Q: What does DFT-HSE06 give for the (11-20) surface of InAl3P2Sb2 (R3m) (10.5 Å film)?
A: The calculated lowest direct bandgap is 1.630 eV.

Q: What does HISS give for YGaI₄ (C2/m, #12)?
A: The calculated Eg is 2.10 eV.